Calculations on a C atom (bonded to 1 O at 1.40 Å and 3 C at 1.63 to 1.67 Å; bonded to the added O; 0.9 Å into the 4H-SiC from the interface at the Si face (0001) of 4H-SiC) at a C dangling bond (backed by three C, a C on a Si site of the top layer) with added OH (charge 0; 0.2 Å into the amorphous SiO2 from the interface at the Si face (0001) of 4H-SiC) in a stack of SiO₂/4H-SiC stack with (0001) and (000-1) interfaces (model 4) with HSE (remark: one small model of the interface) yield a net charge on C from ground-state IAO population analysis of 0.29 e.